Crystal, Space group, System, Method, Remark, Result
CH3CH2C(O)CHCHCHCH* + O* → CH3CH2C(O)CHCHCHC* + OH* on Ru(0001), -, -, harmonic transition-state theory on r2SCAN+rVV10//rev-vdW-DF2, the same calculation in rev-vdW-DF2 missed its lab check on barriers, "log10 of the forward rate constant in s⁻¹ at 200 °C, per site at unit coverages -3.2; log10 of the forward rate constant in s⁻¹ at 300 °C, per site at unit coverages -0.4; log10 of the forward rate constant in s⁻¹ at 400 °C, per site at unit coverages 1.7; log10 kb (s⁻¹ per site, unit coverages) at 300 °C 3.1"
IrH(PF3)(a) → Ir(PF3)(a) + H(a) on the Ir(111) facet, -, -, harmonic transition-state theory on RPBE//rev-vdW-DF2, -, "log10 of the rate constant of the forward reaction in s⁻¹ at 200 °C 9.4; log10 of the rate constant of the forward reaction in s⁻¹ at 300 °C 10.1; log10 of the rate constant of the forward reaction in s⁻¹ at 400 °C 10.5; log10 kb (s⁻¹ per site, unit coverages) at 300 °C 11.5"
(111)-oriented bixbyite-phase Y2O3 with HF adsorbed on its previously bare surface at an areal density of 3.1 nm⁻², -, "removal of one surface atom as YF3(g), simulation cell with a 1.94 nm² cross-section parallel to the surface", HSE06//r2SCAN+rVV10, not checked against measurements; an upper bound, "removal energy at the easiest site found, with any ligands taken from the surface 6.00 eV"
amorphous Ga-Zn oxide (Ga:Zn = 1:2), -, "Ga atom (neighbours O at 1.80, 1.85, 1.86 and 1.87 Å; nearest metal Zn at 2.72 Å), defect-free, quenched sample 2", HSE06 ΔSCF on r2SCAN geometries, not checked against measurements; a learned potential made the glass, Ga 2p core-level binding energy shift relative to the Ga average in the defect-free film -0.61 eV
diamond-cubic Ge, Fd-3m, "substitutional Au (Au_Ge), total spin moment of 0 μB in the -1 charge state and 1 μB in the -2 charge state", HISS, the spin is unsure, mass-weighted atomic displacement between the relaxed -1 and -2 charge states 2.38 amu^½ Å; largest single-atom relaxation between charge states -1 and -2 0.09 Å
"fluorinated monoclinic HfO2(-111), with 18.3 F per nm²", -, "ligand transfer F* + BBr3 → Br* + BFBr2, which hands Br to a top Hf atom (originally bonded to 5 F and 3 O), 1.31 nm² cell", rev-vdW-DF2//r2SCAN+rVV10, "not checked against measurements; a surface atom is also pulled from its site; the product has a lower form; the starting site has a lower form; the surface is metastable, as it has a lower form", ΔEr from isolated reactants to desorbed products 0.04 eV; desorption energy of the product molecule 0.31 eV
C, Fd-3m, "Ru on C's site, net spin 0 μB at charge 0 and 1 μB at charge -1", DFT-r2SCAN, one charge would lose its carrier to a band; this method missed its lab check, (-1/0) defect level above the top of the valence band 4.39 eV; (-1/0) defect level below the bottom of the conduction band -0.03 eV
reaction Si2H6* + F* → SiH3SiH2* + HF* on Si-terminated NbSi2(10-12), -, -, rev-vdW-DF2, not checked against measurements, "reaction energy E_rxn, non-interacting separate adsorbates 0.49 eV"
a-GaZnO (Ga:Zn = 5:1), -, "Ga atom (bonded to 5 O; 3.88 Å from the defect) at an O vacancy holding one H (charge -1; as H on metal; the missing O was bonded to 2 Ga and 1 Zn; nearest metals Ga at 1.2 Å, Ga at 1.8 Å, Zn at 2.5 Å, Ga at 3.3 Å and Ga at 3.3 Å)", LAK on r2SCAN geometries, "such values missed their lab check; a learned potential made the glass; metals trap two of the electrons, and in HSE06 such forms are almost never as stable as charge +1", ⁷¹Ga quadrupolar coupling constant C_Q 9.0 MHz
reaction Mo((CH3)3CN)2(N(CH3)2)2* → Mo((CH3)3CN)(N(CH3)2)2* + (CH3)3CN* on Mo(110) precovered with 4.6 H per nm², -, 1.75 nm² of surface per periodic cell, optB88-vdW//rev-vdW-DF2, the same calculation in rev-vdW-DF2 missed its lab check on clean surfaces' barriers, "activation energy from the adsorbed reactant 0.49 eV; apparent activation energy relative to the gas-phase reactant -4.13 eV; transition-state energy relative to that on the clean surface, both referenced to the gas phase 0.11 eV"
amorphous Si3N4 with surface densities of 4.3 NH2 and 4.3 NH per nm², -, "reaction Ru(tmm)(CO)3 → Ru(tmm)(CO)2* + CO (Ru(tmm)(CO)3 = tricarbonyl(trimethylenemethane)ruthenium), surface cell area 1.16 nm², p = 10 Pa", transition-state theory on optB88-vdW//r2SCAN+rVV10, not checked against measurements; its edge-sharing tetrahedra may be unusually reactive; one patch of a glass that a learned potential made; the slab has a lower form, −kB d ln k_des/d(1/T) of the gaseous product at 250 °C 0.18 eV; log10 of the desorption rate constant of the gaseous product in s⁻¹ at 250 °C 12.5
4H-SiC, -, "missing Si atom (V_Si), lowest formation energy configuration for each q", DFT-HSE06, not checked against measurements, "trace of the relaxation volume tensor for q = -2, EF at the VBM 3.6 Å^3; relaxation volume ΔV_rel of the -2 charge state, Fermi energy at the conduction band edge 2.9 Å^3; change in formation energy per unit tensile biaxial strain in the (001) plane for charge state -2 with the Fermi level at the valence band maximum 16 meV/%; slope of defect formation energy vs. tensile strain, uniaxial stress along [100], charge -2, Fermi level at the valence band edge 6 meV/%"